r2SCAN run on Fe4CoNi3B4 (space group Amm2, orthorhombic) (remark: doubtful: it includes the strain energy of another functional's geometry) finished: mixing enthalpy with respect to Amm2 Co5Ni3B4 and Amm2 Fe5Ni3B4 = -10.96 meV/atom